Formula & Symmetry & Method & Result \\
\hline
HgLi₂GeO₄ & I-42m, tetragonal & r2SCAN & distance between the nearest germanium and oxygen atoms 1.76 angstrom; distance between the nearest lithium and oxygen atoms 1.98 angstrom; distance between the nearest mercury and oxygen atoms 2.26 angstrom \\
tetragonal LaCuP$_{2}$ & P4/nmm & r2SCAN & distance between the nearest copper and phosphorus atoms 2.38 angstrom; first-neighbor distance r(P–P) 2.72 angstrom; distance between the nearest lanthanum and phosphorus atoms 3.02 angstrom \\
orthorhombic MnPd$_{14}$Te & Amm2 & r2SCAN & distance between the nearest manganese and palladium atoms 2.72 angstrom; first-neighbor distance r(Pd–Pd) 2.72 angstrom; distance between the nearest palladium and tellurium atoms 2.72 angstrom \\
tetragonal ZrRh$_{4}$Zn$_{2}$Ge & P4/mmm & r2SCAN & distance between the nearest rhodium and germanium atoms 2.58 angstrom; distance between the nearest rhodium and zinc atoms 2.58 angstrom; distance between the nearest zirconium and rhodium atoms 2.73 angstrom \\
Ni2ZnAl2 & P4/mbm & r2SCAN & distance between the nearest nickel and aluminum atoms 2.40 angstrom; distance between the nearest nickel and zinc atoms 2.56 angstrom \\
tetragonal NiPd$_{5}$P & P4/mmm & r2SCAN & distance between the nearest palladium and phosphorus atoms 2.40 angstrom; distance between the nearest nickel and palladium atoms 2.75 angstrom \\
NaLa5S8 & I-4 & r2SCAN & distance between the nearest lanthanum and sulfur atoms 2.89 angstrom; distance between the nearest sodium and sulfur atoms 2.95 angstrom \\
triclinic C$_{28}$H$_{26}$N$_{4}$O$_{8}$ & P-1 & r²SCAN+rVV10 & distance between the nearest hydrogen and oxygen atoms 1.04 angstrom; distance between the nearest carbon and hydrogen atoms 1.08 angstrom; distance between the nearest carbon and oxygen atoms 1.22 angstrom; distance between the nearest carbon and nitrogen atoms 1.33 angstrom; first-neighbor distance r(C–C) 1.38 angstrom \\
Rb$_{2}$LiYBr$_{6}$ elpasolite & - & r²SCAN+rVV10 & distance between the nearest lithium and bromine atoms 2.67 angstrom; distance between the nearest yttrium and bromine atoms 2.76 angstrom; distance between the nearest rubidium and bromine atoms 3.84 angstrom \\
Ta4AlSi & I422 & r2SCAN & distance between the nearest aluminum and silicon atoms 2.54 angstrom; distance between the nearest tantalum and aluminum atoms 2.67 angstrom \\
Ag4(SO4)Te & P213 & r2SCAN & distance between the nearest sulfur and oxygen atoms 1.47 angstrom; distance between the nearest silver and oxygen atoms 2.39 angstrom; distance between the nearest silver and tellurium atoms 2.78 angstrom \\
monoclinic ordered CuTe$_{0.5}$S$_{1.5}$ & Cc & r2SCAN & distance between the nearest copper and sulfur atoms 2.27 angstrom; distance between the nearest tellurium and sulfur atoms 2.39 angstrom \\
tetragonal LaYPt & P4/nmm & r2SCAN & distance between the nearest lanthanum and platinum atoms 2.78 angstrom; distance between the nearest yttrium and platinum atoms 2.88 angstrom \\
orthorhombic Sc$_{4}$GaTe & Pnma & r2SCAN & distance between the nearest scandium and gallium atoms 2.74 angstrom; distance between the nearest scandium and tellurium atoms 2.95 angstrom \\
hexagonal Hf$_{3}$Zr$_{3}$CuSb$_{2}$ & P-62m & r2SCAN & distance between the nearest hafnium and copper atoms 2.62 angstrom; distance between the nearest hafnium and antimony atoms 2.98 angstrom; distance between the nearest zirconium and antimony atoms 2.99 angstrom \\
monoclinic Cs$_{2}$KTlCl$_{4}$ & P2/m & r²SCAN+rVV10 & distance between the nearest potassium and chlorine atoms 3.16 angstrom; distance between the nearest thallium and chlorine atoms 3.21 angstrom; distance between the nearest cesium and chlorine atoms 3.40 angstrom \\